DFT results

- cubic LaN(100)/rhombohedral RbLaO2(10-14) interface: r2SCAN+rVV10 work of interfacial separation 1.33 J/m², shortest film–substrate distance 2.49 Å, interface dipole (ID) 1.23 eV
- hexagonal Ti(10-10)/hexagonal BN(0001) interface, lattice match 2: r2SCAN+rVV10 (remark: this method failed a lab check: work of separation) work of interfacial separation 0.776 J/m²